When cyclic C(CH₂CH₃)CH₂CH₂CH₂CH adsorbed on Al-terminated NiAl(100) is calculated with detailed balance with unit sticking on r2SCAN+rVV10//rev-vdW-DF2 (remark: the same calculation in rev-vdW-DF2 missed its lab check on binding energies), the log10 of the desorption rate constant in s⁻¹ at 200 °C is -0.8, the log10 of the desorption rate constant in s⁻¹ at 300 °C is 2.5 and the log10 of the desorption rate constant in s⁻¹ at 400 °C is 4.8.
When CH3NH2 adsorbed on Al/Cu-terminated θ-CuAl2(101) is calculated with detailed balance with unit sticking on r2SCAN+rVV10//rev-vdW-DF2 (remark: the same calculation in rev-vdW-DF2 missed its lab check on binding energies), the log10 of the desorption rate constant in s⁻¹ at 200 °C is 4.2, the log10 of the desorption rate constant in s⁻¹ at 300 °C is 6.2 and the log10 of the desorption rate constant in s⁻¹ at 400 °C is 7.6.